* KO4TaTl2 [Cm]: r²SCAN shortest distance from K to its first shell of neighbours 2.632 Å, longest distance from K to its first shell of neighbours 2.747 Å
* BrClH2K4 [P2/m]: HSE06 shortest distance from K to its first shell of neighbours 2.935 Å, longest distance from K to its first shell of neighbours 3.218 Å
* K2ThCu2S4 [C2/m]: r²SCAN shortest distance from K to its first shell of neighbours 3.189 Å, longest distance from K to its first shell of neighbours 3.777 Å